Calculated properties

Boltzmann equation in r2SCAN gives orthorhombic ScSbO4 in Cmmm (temperature: 300) a mean κ_lat at room temperature obtained by solving the phonon Boltzmann equation with r2SCAN force constants of 34.43 W/m·K, a smallest principal value of the lattice thermal conductivity tensor at room temperature from the Boltzmann transport equation with r²SCAN of 20.12 W/m·K, a r2SCAN Boltzmann-transport lattice thermal conductivity anisotropy (highest/lowest direction) at room temperature of 2.61, an average relative linewidth ⟨Γ/ω⟩ at room temperature from the r2SCAN phonon Boltzmann equation of 0.94 % and a Wigner coherence term as a fraction of the total lattice thermal conductivity at room temperature (r2SCAN, Boltzmann transport) of 0.77 %. Boltzmann equation in r2SCAN+rVV10 gives Au3TaTe4 in P-43m (temperature: 300) a mean κ_lat at room temperature obtained by solving the phonon Boltzmann equation with r2SCAN force constants of 1.84 W/m·K, a smallest principal value of the lattice thermal conductivity tensor at room temperature from the Boltzmann transport equation with r²SCAN of 1.84 W/m·K, a r2SCAN Boltzmann-transport lattice thermal conductivity anisotropy (highest/lowest direction) at room temperature of 1.00, an average relative linewidth ⟨Γ/ω⟩ at room temperature from the r2SCAN phonon Boltzmann equation of 2.94 % and a Wigner coherence term as a fraction of the total lattice thermal conductivity at room temperature (r2SCAN, Boltzmann transport) of 2.63 %. Boltzmann equation in r2SCAN predicts that Na2In2Bi2Sb5As in P21/m (temperature: 300) has a mean κ_lat at room temperature obtained by solving the phonon Boltzmann equation with r2SCAN force constants of 0.78 W/m·K, a smallest principal value of the lattice thermal conductivity tensor at room temperature from the Boltzmann transport equation with r²SCAN of 0.35 W/m·K, a r2SCAN Boltzmann-transport lattice thermal conductivity anisotropy (highest/lowest direction) at room temperature of 4.48, an average relative linewidth ⟨Γ/ω⟩ at room temperature from the r2SCAN phonon Boltzmann equation of 4.77 % and a Wigner coherence term as a fraction of the total lattice thermal conductivity at room temperature (r2SCAN, Boltzmann transport) of 13.41 %. Boltzmann equation in r2SCAN+rVV10 predicts that tetragonal CuIn5Te8 in I-4m2 (temperature: 300) has a mean κ_lat at room temperature obtained by solving the phonon Boltzmann equation with r2SCAN force constants of 3.00 W/m·K, a smallest principal value of the lattice thermal conductivity tensor at room temperature from the Boltzmann transport equation with r²SCAN of 2.99 W/m·K, a r2SCAN Boltzmann-transport lattice thermal conductivity anisotropy (highest/lowest direction) at room temperature of 1.01, an average relative linewidth ⟨Γ/ω⟩ at room temperature from the r2SCAN phonon Boltzmann equation of 1.29 % and a Wigner coherence term as a fraction of the total lattice thermal conductivity at room temperature (r2SCAN, Boltzmann transport) of 2.54 %. Boltzmann equation in r2SCAN gives orthorhombic AlGeBO5 in Pnnm (temperature: 300) a mean κ_lat at room temperature obtained by solving the phonon Boltzmann equation with r2SCAN force constants of 19.46 W/m·K, a κ_lat along the lowest-conductivity axis (T = 300 K, r²SCAN) of 15.5 W/m·K, a r2SCAN Boltzmann-transport lattice thermal conductivity anisotropy (highest/lowest direction) at room temperature of 1.49, an average relative linewidth ⟨Γ/ω⟩ at room temperature from the r2SCAN phonon Boltzmann equation of 1.16 % and a Wigner coherence term as a fraction of the total lattice thermal conductivity at room temperature (r2SCAN, Boltzmann transport) of 3.09 %. Boltzmann equation in r2SCAN predicts that KLuMg6Se4S4 in P-3m1 (temperature: 300) has a mean κ_lat at room temperature obtained by solving the phonon Boltzmann equation with r2SCAN force constants of 7.63 W/m·K, a κ_lat along the lowest-conductivity axis (T = 300 K, r²SCAN) of 1.78 W/m·K, a ratio of the largest to the smallest principal lattice thermal conductivity at room temperature calculated with r2SCAN of 5.9, a mode-averaged phonon linewidth normalized by frequency at room temperature with the r2SCAN meta-GGA of 0.9 % and a Wigner coherence term as a fraction of the total lattice thermal conductivity at room temperature (r2SCAN, Boltzmann transport) of 2.00 %. Boltzmann equation in r2SCAN predicts that Be6GeO8 in P-42m (temperature: 300) has a mean κ_lat at room temperature obtained by solving the phonon Boltzmann equation with r2SCAN force constants of 70.19 W/m·K, a κ_lat along the lowest-conductivity axis (T = 300 K, r²SCAN) of 56.2 W/m·K, a r2SCAN Boltzmann-transport lattice thermal conductivity anisotropy (highest/lowest direction) at room temperature of 1.37, an average relative linewidth ⟨Γ/ω⟩ at room temperature from the r2SCAN phonon Boltzmann equation of 0.29 % and a Wigner coherence term as a fraction of the total lattice thermal conductivity at room temperature (r2SCAN, Boltzmann transport) of 0.54 %. Boltzmann equation in r2SCAN predicts that orthorhombic Au2SiO3 in Cmcm (temperature: 300) (remark: relaxed again to an a axis 8% shorter than its try's) has a mean κ_lat at room temperature obtained by solving the phonon Boltzmann equation with r2SCAN force constants of 5.15 W/m·K, a κ_lat along the lowest-conductivity axis (T = 300 K, r²SCAN) of 1.89 W/m·K, a ratio of the largest to the smallest principal lattice thermal conductivity at room temperature calculated with r2SCAN of 5.4, a mode-averaged phonon linewidth normalized by frequency at room temperature with the r2SCAN meta-GGA of 2.5 % and a Wigner coherence term as a fraction of the total lattice thermal conductivity at room temperature (r2SCAN, Boltzmann transport) of 3.65 %. Boltzmann equation in r2SCAN gives rhombohedral HgGa4P4Se in R3m a mean κ_lat at room temperature obtained by solving the phonon Boltzmann equation with r2SCAN force constants of 4.38 W/m·K, a smallest principal value of the lattice thermal conductivity tensor at room temperature from the Boltzmann transport equation with r²SCAN of 1.32 W/m·K, a r2SCAN Boltzmann-transport lattice thermal conductivity anisotropy (highest/lowest direction) at room temperature of 4.49, an average relative linewidth ⟨Γ/ω⟩ at room temperature from the r2SCAN phonon Boltzmann equation of 2.53 % and a Wigner coherence term as a fraction of the total lattice thermal conductivity at room temperature (r2SCAN, Boltzmann transport) of 2.69 %. Boltzmann equation in r2SCAN+rVV10 predicts that orthorhombic SbSe in Cmce (temperature: 300) has a mean κ_lat at room temperature obtained by solving the phonon Boltzmann equation with r2SCAN force constants of 1.15 W/m·K, an average relative linewidth ⟨Γ/ω⟩ at room temperature from the r2SCAN phonon Boltzmann equation of 6.58 % and a Wigner coherence term as a fraction of the total lattice thermal conductivity at room temperature (r2SCAN, Boltzmann transport) of 13.65 %. Boltzmann equation in r2SCAN gives cubic TiPdPb in F-43m (temperature: 300, grain: 50) a mean κ_lat at room temperature obtained by solving the phonon Boltzmann equation with r2SCAN force constants of 9.12 W/m·K, a smallest principal value of the lattice thermal conductivity tensor at room temperature from the Boltzmann transport equation with r²SCAN of 9.12 W/m·K, a r2SCAN Boltzmann-transport lattice thermal conductivity anisotropy (highest/lowest direction) at room temperature of 1.00, an average relative linewidth ⟨Γ/ω⟩ at room temperature from the r2SCAN phonon Boltzmann equation of 1.10 %, a Wigner coherence term as a fraction of the total lattice thermal conductivity at room temperature (r2SCAN, Boltzmann transport) of 1.00 % and an isotropically averaged lattice contribution to the thermal conductivity at room temperature for a crystallite size of 50 nm (Boltzmann equation, r2SCAN functional) of 2.99 W/m·K. Boltzmann equation in r2SCAN+rVV10 predicts that trigonal CaMg2Se3 in P-3m1 (temperature: 300, grain: 20) has a mean κ_lat at room temperature obtained by solving the phonon Boltzmann equation with r2SCAN force constants of 5.83 W/m·K, a smallest principal value of the lattice thermal conductivity tensor at room temperature from the Boltzmann transport equation with r²SCAN of 5.55 W/m·K, a r2SCAN Boltzmann-transport lattice thermal conductivity anisotropy (highest/lowest direction) at room temperature of 1.15, an average relative linewidth ⟨Γ/ω⟩ at room temperature from the r2SCAN phonon Boltzmann equation of 2.52 %, a Wigner coherence term as a fraction of the total lattice thermal conductivity at room temperature (r2SCAN, Boltzmann transport) of 4.22 % and a direction-averaged lattice thermal conductivity κL for 20 nm grains at room temperature from dispersion-corrected r2SCAN of 2.8 W/m·K. Boltzmann equation in r2SCAN predicts that HgZnI4 in I41cd (temperature: 300) has a mean κ_lat at room temperature obtained by solving the phonon Boltzmann equation with r2SCAN force constants of 0.15 W/m·K, a smallest principal value of the lattice thermal conductivity tensor at room temperature from the Boltzmann transport equation with r²SCAN of 0.13 W/m·K, a r2SCAN Boltzmann-transport lattice thermal conductivity anisotropy (highest/lowest direction) at room temperature of 1.34, a mode-averaged phonon linewidth normalized by frequency at room temperature with the r2SCAN meta-GGA of 6.8 % and a relative coherence contribution to the lattice thermal conductivity at room temperature (r2SCAN) of 53 %. Experimentally, AlN (wurtzite, P63mc) has a thermal conductivity of 180 W/(m K) (ceramic). Boltzmann equation in r2SCAN gives cubic aluminum nitride in Fm-3m (temperature: 300, grain: 20) a mean κ_lat at room temperature obtained by solving the phonon Boltzmann equation with r2SCAN force constants of 75.39 W/m·K, a smallest principal value of the lattice thermal conductivity tensor at room temperature from the Boltzmann transport equation with r²SCAN of 75.39 W/m·K, a r2SCAN Boltzmann-transport lattice thermal conductivity anisotropy (highest/lowest direction) at room temperature of 1.00, an average relative linewidth ⟨Γ/ω⟩ at room temperature from the r2SCAN phonon Boltzmann equation of 0.81 %, a Wigner coherence term as a fraction of the total lattice thermal conductivity at room temperature (r2SCAN, Boltzmann transport) of 0.81 % and a r2SCAN orientationally averaged lattice thermal conductivity κ_lat for 20 nm grains at room temperature of 22.6 W/m·K. Boltzmann equation in r2SCAN+rVV10 predicts that orthorhombic Cs2TlAs7 in P2_12_12_1 (temperature: 300) has a mean κ_lat at room temperature obtained by solving the phonon Boltzmann equation with r2SCAN force constants of 0.20 W/m·K, a smallest principal value of the lattice thermal conductivity tensor at room temperature from the Boltzmann transport equation with r²SCAN of 0.17 W/m·K, a r2SCAN Boltzmann-transport lattice thermal conductivity anisotropy (highest/lowest direction) at room temperature of 1.29, an average frequency-normalised phonon broadening at room temperature from r2SCAN including dispersion interactions of 5.6 % and an off-diagonal share of the phonon thermal conductivity at room temperature (r2SCAN including dispersion interactions) of 51 %. Boltzmann equation in r2SCAN+rVV10 gives cubic Ba4HfAs4 in P-43n (temperature: 300) a mean κ_lat at room temperature obtained by solving the phonon Boltzmann equation with r2SCAN force constants of 0.97 W/m·K, a smallest principal value of the lattice thermal conductivity tensor at room temperature from the Boltzmann transport equation with r²SCAN of 0.97 W/m·K, a r2SCAN Boltzmann-transport lattice thermal conductivity anisotropy (highest/lowest direction) at room temperature of 1.00, an average frequency-normalised phonon broadening at room temperature from r2SCAN including dispersion interactions of 2.5 % and an off-diagonal share of the phonon thermal conductivity at room temperature (r2SCAN including dispersion interactions) of 26 %.